DFT results

Calculations on rhodochrosite (MnCO3) [R-3c] with r2SCAN meta-GGA yield a calculated direct band gap of 3.52 eV.
With HSE06 hybrid DFT, we obtain for Cl6 Pd1 Pt2 [P21/c] a calculated direct band gap of 2.36 eV.
Calculations on Ar1 As2 [P-3m1] with r2SCAN+rVV10 yield a calculated direct band gap of 2.32 eV.
With HSE06 hybrid DFT, we obtain for KBiTi2O6 [I4mm] a calculated direct band gap of 4.31 eV and a density of 5.39 g cm⁻³. In experiments on K0.5Bi0.5TiO3 (alloy, P4mm), the optical gap is 3.01 eV (ceramic, direct, UV-visible). In experiments on K0.5Bi0.5TiO3 (alloy, tetragonal, P4mm), the density is 5.77 g/cm³ (ceramic, 298 K, X-ray density, powder XRD Rietveld).